Calculated properties

Compound  Space group  Case  Theory  Remark  Result
RbBa23Sr8O32  P4/mmm  -  r2SCAN0  -  formation enthalpy -2.70 eV/atom
Zr7In3N2  Cmmm  -  PBEsol  -  density ρ 7.56 g/cc; energy above the convex hull of competing phases 50 meV atom⁻¹; density of states at the Fermi level 0.61 per eV per atom
In4As3P  Pmm2  point defect Cl_i  a hydrogen-like model (on r2SCAN+rVV10's band mass)  a hydrogen-like estimate  donor ionisation energy (E_C − E_D) 0.00 eV; depth of the defect's deepest level from the nearer band edge 0.00 eV
Fe5Co3  Im-3m  -  r2SCAN  -  density ρ 8.30 g/cc; energy above the convex hull of competing phases -1 meV atom⁻¹; E_coh 4.86 eV/atom; density of states at the Fermi level 0.24 per eV per atom
BaPd2Se4  P21/m  (10-2)-oriented surface  r2SCAN  -  ionisation energy 4.77 eV
LaGaOS2  Pbcm  -  r2SCAN  -  V/N 18.6 Å^3/atom
lanthanum lutetium oxide (LaLuO3)  Pnma  -  HSE06, of the electrons alone, at long wavelengths  -  birefringence magnitude 0.051; refraction index 2.016
Sr3OTe2  C2/c  -  r2SCAN  -  V/N 32.1 Å^3/atom
NdIO5  C2/c  Br on O's site  the study of a defect (r2SCAN, against HSE06's band edges)  -  formation energy of the defect with the Fermi level at mid-gap, under growth conditions that favour it 3.02 eV; formation energy of the defect on its preferred site (Fermi level at midgap, most favourable chemical potentials) 3.02 eV
HfZrO4  P21/c  -  r2SCAN+rVV10 for the defects, against the other code's G0W0 band edges  -  p-type pinning level above the G0W0 valence band edge 1.42 eV
lanthanum dysprosium oxide (LaDyO3)  Pnma  (121)-oriented surface  r2SCAN  -  surface formation energy 1.14 J/m2
Nb3Se2  I4/mmm  -  r2SCAN+rVV10  -  formation enthalpy -0.72 eV/atom
bismuth copper oxysulfide (BiCuOS)  P4/nmm  (102)-oriented surface  r2SCAN+rVV10  -  surface formation energy 0.73 J/m2
PbAc2I2  R-3m  -  r2SCAN+rVV10  -  V/N 44.3 Å^3/atom
Ta3MnPt12  Im-3m  -  r2SCAN  -  density ρ 19.68 g/cc; energy above the convex hull of competing phases 41 meV atom⁻¹; E_coh 6.64 eV/atom; density of states at the Fermi level 0.37 per eV per atom
BaAg2SnS4  I222  neutral point defect v_Ag, silver chemical potential at its upper limit  r2SCAN  -  ΔE_f 0.21 eV
Ag2CdSnSe2S2  C2  -  r2SCAN+rVV10  -  density ρ 5.39 g/cc; energy above the convex hull of competing phases 20 meV atom⁻¹; E_coh 3.23 eV/atom
CaCo2Si3  Cmcm  -  r2SCAN+rVV10  -  formation enthalpy -0.53 eV/atom
CuAu-ordered Ga2SbAs  P-4m2  -  the RPA on the rivals' mixture (on r2SCAN's orbitals)  -  RPA energy with respect to decomposition products 28 meV atom⁻¹
NdCuS2  P21/c  -  HSE06  -  formation enthalpy -1.60 eV/atom
Nb4ZnSi  P4/mcc  (100) surface  BEEF-vdW, on RPBE's structures  -  ΔE_ads of H* (DFT, BEEF-vdW) -0.84 eV
CoAl2O4  Fd-3m  -  r2SCAN, with the LDA for the positron  -  defect-free positron lifetime τ_bulk 141.6 ps
Y2Zr3Si4  P21/c  -  r2SCAN+rVV10  -  magnetic moment per atom 0.00 μB/atom
CuSi2P3  Cc  (010)-oriented surface  r2SCAN+rVV10  -  ionisation energy 4.98 eV
Cu16Zn8ZrSi7S32  Cm  -  r2SCANh  -  calculated E_gap 2.41 eV
K2NiF4-type Ba2ZrO4  -  point defect P_i  r2SCAN  with one O atom pushed out of its site  binding energy of a single interstitial P atom -3.03 eV; relaxation volume Ω_rel of an interstitial phosphorus atom 24.7 Å3
Sc5Hf3N8  R-3m  -  r2SCAN  -  shear modulus G 182 GPa; E-modulus 435 GPa
Li2SnSe3  Cc  -  r2SCAN+rVV10  -  formation enthalpy -0.95 eV/atom
Sr3Ni4As4  Immm  -  r2SCAN  -  density ρ 6.21 g/cc; energy above the convex hull of competing phases 42 meV atom⁻¹; E_coh 4.01 eV/atom; density of states at the Fermi level 0.61 per eV per atom
LaPtAu  Pmma  -  r2SCAN+rVV10  -  density ρ 13.12 g/cc; energy above the convex hull of competing phases 26 meV atom⁻¹; E_coh 5.71 eV/atom; density of states at the Fermi level 0.40 per eV per atom
CoAsP  P21/c  -  r2SCAN  -  bulk modulus B_0 158 GPa
D019 Ni3Sn  -  (10-10)-oriented surface, non-spin-polarized  PBEsol  -  work function Φ 4.52 eV